crystal & space group & system & method & remark & result \\
\hline
Tl2PdHgCl6 & C2/m & (010) surface plane, 10.2 Å film & HSE06 & - & calculated bandgap 2.97 eV \\
Mn2ZrCSi & Cmcm & N-for-C substitution (N(C)), 1 in 6 & PBEsol+DMFT & - & largest lasting magnetic moment of any d shell in the paramagnetic regime 0.945 Bohr magnetons; maximum short-time (τ = 0) d-shell moment 2.125 Bohr magnetons \\
ordered PbS0.75Te0.25 & Pm & Sb-for-Pb substitution (Sb(Pb)) (site 1 of 4), 1 in 16 & HSE06 & doubtful: it includes the strain energy of another functional's geometry & substitutional energy 1.41 eV \\
NbAl2W12 & I4/m & - & PBEsol & - & N(E) within ~0.4 eV of EF 0.543 states/eV per atom; shear modulus (VRH average) 119.1 GPa; Hill-averaged Young's modulus 312.0 GPa; c11 424.8 GPa; c12 191.2 GPa; c13 198.8 GPa \\
ordered Cd0.6Hg0.4Se0.2S0.8 & Imm2 & - & Stillinger-Weber (force field) & - & B0 62 GPa \\
KGaPo2 & I4/mcm & (101) surface plane, 11.0 Å film & HSE06 & - & calculated bandgap 1.60 eV \\
rhombohedral BaBiO3 & R-3 & Ge substituting for Bi (site 2 of 2), 1 in 6 & vdW-DF-C09 & - & calculated largest gap near EF 0.855 eV; calculated highest occupied to lowest unoccupied eigenvalue gap 0.000 eV \\
Mg5Rh6Sn & C2/m & neutral Rh vacancy (V(Rh)) (next to 6 Mg and 2 Sn), 36-atom cell & HSE06 & - & N(E) within ~0.4 eV of EF 0.307 states/eV per atom \\
W5Si3 & C2/c & Zr-for-W substitution (Zr(W)) (15-fold site), 1 in 20 & HSE12s & - & N(E) within ~0.4 eV of EF 0.393 states/eV per atom \\
NbMoW12Al2 & C2/m & - & HISS & - & atomic volume 15.6 Å³ per atom \\
Sc4InGeC2 & P-6m2 & - & optB88-vdW & - & N(E) within ~0.4 eV of EF 0.435 states/eV per atom \\
CuGa2S3Br & P1 & - & r2SCAN & - & calculated bandgap 1.27 eV \\